silicon dimer with bridging oxygen, capped with fluorine on the left and OH on the right by Quantum ESPRESSO (PBE, equivalent core) -> ΔEB(O 1s) -0.01 eV, Si 2p core-level shift of the left atom 2.18 eV, Si(2p) core-electron binding energy shift at the right atom 1.80 eV
H₃CO/H-terminated Si dimer (H₃CO–Si–Si–H) by VASP (PBE, half hole) -> ΔEB(O 1s) -0.21 eV, Si 2p core-level shift of the left atom 0.90 eV, Si(2p) core-electron binding energy shift at the right atom 0.23 eV